Calculated properties

the gas-phase reaction SiF3(acac) → SiF2(acac) + F (acac: acetylacetonato) was studied in a collision-limit estimate on PBE0-D3(BJ) (remark: not checked against measurements), where its log10 of an upper bound on the high-pressure rate constant in s⁻¹ (200 °C) equals -35.1, its log10 of an upper bound on the high-pressure rate constant in s⁻¹ (300 °C) equals -25.9 and its log10 of an upper bound on the high-pressure rate constant in s⁻¹ (400 °C) equals -19.5.

Within a collision-limit estimate on CCSD(T)//PBE0-D3(BJ), the gas-phase reaction CuCl(PH3) → CuCl + PH3 (remark: not checked against measurements) is found to have a log10 of an upper bound on the high-pressure rate constant in s⁻¹ (200 °C) of -2.4, a log10 of an upper bound on the high-pressure rate constant in s⁻¹ (300 °C) of 1.0 and a log10 of an upper bound on the high-pressure rate constant in s⁻¹ (400 °C) of 3.4.

Within a collision-limit estimate on CCSD(T)//PBE0-D3(BJ), the gas-phase reaction GaH2Br → GaH2 + Br (remark: not checked against measurements) is found to have a log10 of an upper bound on the high-pressure rate constant in s⁻¹ (200 °C) of -26.7, a log10 of an upper bound on the high-pressure rate constant in s⁻¹ (300 °C) of -19.2 and a log10 of an upper bound on the high-pressure rate constant in s⁻¹ (400 °C) of -14.0.

the gas-phase reaction Ge(iPr-amd)2 → Ge(iPr-amd) + iPr-amd (iPr-amd: N,N'-diisopropylacetamidinato) was studied in a collision-limit estimate on PBE0-D3(BJ) (remark: not checked against measurements), where its log10 of an upper bound on the high-pressure rate constant in s⁻¹ (200 °C) equals -8.5, its log10 of an upper bound on the high-pressure rate constant in s⁻¹ (300 °C) equals -3.1 and its log10 of an upper bound on the high-pressure rate constant in s⁻¹ (400 °C) equals 0.7.

the gas-phase reaction InH2(SMe) → InH2 + SMe was studied in a collision-limit estimate on r²SCAN-D4//PBE0-D3(BJ) (remark: not checked against measurements), where its log10 of an upper bound on the high-pressure rate constant in s⁻¹ (200 °C) equals -14.8, its log10 of an upper bound on the high-pressure rate constant in s⁻¹ (300 °C) equals -9.1 and its log10 of an upper bound on the high-pressure rate constant in s⁻¹ (400 °C) equals -5.2.

the gas-phase reaction Ge(NMe2)2(OH)2 → Ge(NMe2)(OH)2 + NMe2 was studied in a collision-limit estimate on PBE0-D3(BJ) (remark: not checked against measurements), where its log10 of an upper bound on the high-pressure rate constant in s⁻¹ (200 °C) equals -11.5, its log10 of an upper bound on the high-pressure rate constant in s⁻¹ (300 °C) equals -5.9 and its log10 of an upper bound on the high-pressure rate constant in s⁻¹ (400 °C) equals -2.1.

Within a collision-limit estimate on ωB97M(2)//PBE0-D3(BJ), the gas-phase reaction ScCl2(NMe2) → ScCl2 + NMe2 (remark: not checked against measurements) is found to have a log10 of an upper bound on the high-pressure rate constant in s⁻¹ (200 °C) of -22.5, a log10 of an upper bound on the high-pressure rate constant in s⁻¹ (300 °C) of -15.2 and a log10 of an upper bound on the high-pressure rate constant in s⁻¹ (400 °C) of -10.1.

the gas-phase reaction BiMe2(iBu) → BiMe2 + iBu was studied in a collision-limit estimate on CCSD(T)//PBE0-D3(BJ) (remark: not checked against measurements), where its log10 of an upper bound on the high-pressure rate constant in s⁻¹ (200 °C) equals -3.4, its log10 of an upper bound on the high-pressure rate constant in s⁻¹ (300 °C) equals 0.6 and its log10 of an upper bound on the high-pressure rate constant in s⁻¹ (400 °C) equals 3.5.

Within a collision-limit estimate on CCSD(T)//PBE0-D3(BJ), the gas-phase reaction HfCl2 → HfCl + Cl (remark: not checked against measurements; spin-orbit coupling is treated only roughly) is found to have a log10 of an upper bound on the high-pressure rate constant in s⁻¹ (200 °C) of -41.0, a log10 of an upper bound on the high-pressure rate constant in s⁻¹ (300 °C) of -31.0 and a log10 of an upper bound on the high-pressure rate constant in s⁻¹ (400 °C) of -24.0.

the gas-phase reaction GeCl3(NMe2) → GeCl3 + NMe2 was studied in a collision-limit estimate on PBE0-D3(BJ) (remark: not checked against measurements), where its log10 of an upper bound on the high-pressure rate constant in s⁻¹ (200 °C) equals -11.6, its log10 of an upper bound on the high-pressure rate constant in s⁻¹ (300 °C) equals -6.2 and its log10 of an upper bound on the high-pressure rate constant in s⁻¹ (400 °C) equals -2.3.

the gas-phase reaction NbF5(NHMe2) → NbF5 + HNMe2 was studied in a collision-limit estimate on ωB97M-V//PBE0-D3(BJ) (remark: not checked against measurements), where its log10 of an upper bound on the high-pressure rate constant in s⁻¹ (200 °C) equals 3.6, its log10 of an upper bound on the high-pressure rate constant in s⁻¹ (300 °C) equals 6.2 and its log10 of an upper bound on the high-pressure rate constant in s⁻¹ (400 °C) equals 7.9.

the gas-phase reaction SiBr(NMe2)3 → Si(NMe2)3 + Br was studied in a collision-limit estimate on ωB97M-V//PBE0-D3(BJ) (remark: not checked against measurements), where its log10 of an upper bound on the high-pressure rate constant in s⁻¹ (200 °C) equals -30.1, its log10 of an upper bound on the high-pressure rate constant in s⁻¹ (300 °C) equals -21.9 and its log10 of an upper bound on the high-pressure rate constant in s⁻¹ (400 °C) equals -16.1.

Within a collision-limit estimate on PBE0-D3(BJ), the gas-phase reaction [AgBr]2 → 2 AgBr (remark: not checked against measurements) is found to have a log10 of an upper bound on the high-pressure rate constant in s⁻¹ (200 °C) of -3.1, a log10 of an upper bound on the high-pressure rate constant in s⁻¹ (300 °C) of 0.4 and a log10 of an upper bound on the high-pressure rate constant in s⁻¹ (400 °C) of 2.8.

Within a collision-limit estimate on CCSD(T)//PBE0-D3(BJ), the gas-phase reaction Ir(EtCp)(C2H4)2 → Ir(C2H4)2 + EtCp (remark: not checked against measurements) is found to have a log10 of an upper bound on the high-pressure rate constant in s⁻¹ (200 °C) of -20.8, a log10 of an upper bound on the high-pressure rate constant in s⁻¹ (300 °C) of -13.6 and a log10 of an upper bound on the high-pressure rate constant in s⁻¹ (400 °C) of -8.5.

Within a collision-limit estimate on r²SCAN-D4//PBE0-D3(BJ), the gas-phase reaction SnEt → Sn + Et (remark: not checked against measurements; spin-orbit coupling is treated only roughly) is found to have a log10 of an upper bound on the high-pressure rate constant in s⁻¹ (200 °C) of -1.6, a log10 of an upper bound on the high-pressure rate constant in s⁻¹ (300 °C) of 1.4 and a log10 of an upper bound on the high-pressure rate constant in s⁻¹ (400 °C) of 3.5.

the gas-phase reaction TiCl3(OPh) → TiCl3 + OPh was studied in a collision-limit estimate on ωB97M(2)//PBE0-D3(BJ) (remark: not checked against measurements), where its log10 of an upper bound on the high-pressure rate constant in s⁻¹ (200 °C) equals -17.7, its log10 of an upper bound on the high-pressure rate constant in s⁻¹ (300 °C) equals -11.3 and its log10 of an upper bound on the high-pressure rate constant in s⁻¹ (400 °C) equals -6.9.

Within a collision-limit estimate on r²SCAN-D4//PBE0-D3(BJ), the gas-phase reaction MoF5(OEt) → MoF5 + OEt (remark: not checked against measurements) is found to have a log10 of an upper bound on the high-pressure rate constant in s⁻¹ (200 °C) of -11.9, a log10 of an upper bound on the high-pressure rate constant in s⁻¹ (300 °C) of -6.3 and a log10 of an upper bound on the high-pressure rate constant in s⁻¹ (400 °C) of -2.4.

Within a collision-limit estimate on ωB97M-V//PBE0-D3(BJ), the gas-phase reaction W(C2Me2)(CO)5 → W(C2Me2)(CO)4 + CO (C2Me2: 2-butyne) (remark: not checked against measurements) is found to have a log10 of an upper bound on the high-pressure rate constant in s⁻¹ (200 °C) of 10.4, a log10 of an upper bound on the high-pressure rate constant in s⁻¹ (300 °C) of 11.6 and a log10 of an upper bound on the high-pressure rate constant in s⁻¹ (400 °C) of 12.4.

the gas-phase reaction MoF5I → MoF5 + I was studied in a collision-limit estimate on ωB97M(2)//PBE0-D3(BJ) (remark: not checked against measurements), where its log10 of an upper bound on the high-pressure rate constant in s⁻¹ (200 °C) equals 10.0, its log10 of an upper bound on the high-pressure rate constant in s⁻¹ (300 °C) equals 11.2 and its log10 of an upper bound on the high-pressure rate constant in s⁻¹ (400 °C) equals 12.1.

Within a collision-limit estimate on PBE0-D3(BJ), the gas-phase reaction ZrF4(NH2Me) → ZrF4 + MeNH2 (remark: not checked against measurements) is found to have a log10 of an upper bound on the high-pressure rate constant in s⁻¹ (200 °C) of 6.5, a log10 of an upper bound on the high-pressure rate constant in s⁻¹ (300 °C) of 8.4 and a log10 of an upper bound on the high-pressure rate constant in s⁻¹ (400 °C) of 9.8.

the gas-phase reaction TaCl5(CO) → TaCl5 + CO was studied in a collision-limit estimate on ωB97M(2)//PBE0-D3(BJ) (remark: not checked against measurements; at the collision or kT/h limit), where its log10 of an upper bound on the high-pressure rate constant in s⁻¹ (200 °C) equals 13.0.

Within a collision-limit estimate on ωB97M-V//PBE0-D3(BJ), the gas-phase reaction SiMe3 → SiMe2 + Me (remark: not checked against measurements) is found to have a log10 of an upper bound on the high-pressure rate constant in s⁻¹ (200 °C) of -10.0, a log10 of an upper bound on the high-pressure rate constant in s⁻¹ (300 °C) of -5.1 and a log10 of an upper bound on the high-pressure rate constant in s⁻¹ (400 °C) of -1.6.

the gas-phase reaction Ta(NtBu)(NH2)3 → Ta(NtBu)(NH2)2 + NH2 was studied in a collision-limit estimate on ωB97M-V//PBE0-D3(BJ) (remark: not checked against measurements), where its log10 of an upper bound on the high-pressure rate constant in s⁻¹ (200 °C) equals -28.1, its log10 of an upper bound on the high-pressure rate constant in s⁻¹ (300 °C) equals -19.9 and its log10 of an upper bound on the high-pressure rate constant in s⁻¹ (400 °C) equals -14.2.

the gas-phase reaction V(NCO)4 → V(NCO)3 + NCO was studied in a collision-limit estimate on PBE0-D3(BJ) (remark: not checked against measurements), where its log10 of an upper bound on the high-pressure rate constant in s⁻¹ (200 °C) equals -17.2, its log10 of an upper bound on the high-pressure rate constant in s⁻¹ (300 °C) equals -11.0 and its log10 of an upper bound on the high-pressure rate constant in s⁻¹ (400 °C) equals -6.6.

Within a collision-limit estimate on CCSD(T)//PBE0-D3(BJ), the gas-phase reaction Ti(NMe2)3(OEt) → Ti(NMe2)2(OEt) + NMe2 (remark: not checked against measurements) is found to have a log10 of an upper bound on the high-pressure rate constant in s⁻¹ (200 °C) of -17.2, a log10 of an upper bound on the high-pressure rate constant in s⁻¹ (300 °C) of -10.7 and a log10 of an upper bound on the high-pressure rate constant in s⁻¹ (400 °C) of -6.1.

Within a collision-limit estimate on ωB97M-V//PBE0-D3(BJ), the gas-phase reaction PtCl4 → PtCl3 + Cl (remark: not checked against measurements; the functionals disagree widely) is found to have a log10 of an upper bound on the high-pressure rate constant in s⁻¹ (200 °C) of -0.8, a log10 of an upper bound on the high-pressure rate constant in s⁻¹ (300 °C) of 2.3 and a log10 of an upper bound on the high-pressure rate constant in s⁻¹ (400 °C) of 4.5.

Within a collision-limit estimate on CCSD(T)//PBE0-D3(BJ), the gas-phase reaction ZnCl(OSiH3) → ZnCl + OSiH3 (remark: not checked against measurements) is found to have a log10 of an upper bound on the high-pressure rate constant in s⁻¹ (200 °C) of -31.6, a log10 of an upper bound on the high-pressure rate constant in s⁻¹ (300 °C) of -22.9 and a log10 of an upper bound on the high-pressure rate constant in s⁻¹ (400 °C) of -16.8.

Within a collision-limit estimate on CCSD(T)//PBE0-D3(BJ), the gas-phase reaction SiMe(OMe)3 → SiMe(OMe)2 + OMe (remark: not checked against measurements) is found to have a log10 of an upper bound on the high-pressure rate constant in s⁻¹ (200 °C) of -38.0, a log10 of an upper bound on the high-pressure rate constant in s⁻¹ (300 °C) of -28.0 and a log10 of an upper bound on the high-pressure rate constant in s⁻¹ (400 °C) of -21.0.

Within a collision-limit estimate on PBE0-D3(BJ), the gas-phase reaction SiF4(NH2Me) → SiF4 + MeNH2 (remark: not checked against measurements; at the collision or kT/h limit) is found to have a log10 of an upper bound on the high-pressure rate constant in s⁻¹ (300 °C) of 13.1.

Within a collision-limit estimate on ωB97M-V//PBE0-D3(BJ), the gas-phase reaction Si(CF3)4 → Si(CF3)3 + CF3 (remark: not checked against measurements) is found to have a log10 of an upper bound on the high-pressure rate constant in s⁻¹ (200 °C) of -18.6, a log10 of an upper bound on the high-pressure rate constant in s⁻¹ (300 °C) of -11.8 and a log10 of an upper bound on the high-pressure rate constant in s⁻¹ (400 °C) of -7.0.

the gas-phase reaction Zr(OH)(OMe)3 → Zr(OH)(OMe)2 + OMe was studied in a collision-limit estimate on ωB97M-V//PBE0-D3(BJ) (remark: not checked against measurements), where its log10 of an upper bound on the high-pressure rate constant in s⁻¹ (200 °C) equals -32.3, its log10 of an upper bound on the high-pressure rate constant in s⁻¹ (300 °C) equals -23.3 and its log10 of an upper bound on the high-pressure rate constant in s⁻¹ (400 °C) equals -16.9.

the gas-phase reaction GaH3(NMe3) → GaH3 + NMe3 was studied in a collision-limit estimate on ωB97M-V//PBE0-D3(BJ) (remark: not checked against measurements), where its log10 of an upper bound on the high-pressure rate constant in s⁻¹ (200 °C) equals 6.1, its log10 of an upper bound on the high-pressure rate constant in s⁻¹ (300 °C) equals 8.0 and its log10 of an upper bound on the high-pressure rate constant in s⁻¹ (400 °C) equals 9.3.